Computed values

Task: estimate the r2SCAN+SOC result for a neutral C-site vacancy (next to 5 Hf and 1 Zr) in HfZrCN (P4mm, tetragonal) (simulation box of 48 atoms).
Answer: density of states within about 0.4 eV of the Fermi level 0.244 states/eV per atom

Q: What does DFT-PBEsol give for Ag substituting for Nb in NbPt2 (Immm) (1 in 9)?
A: The density of states within about 0.4 eV of the Fermi level is 0.606 states/eV per atom.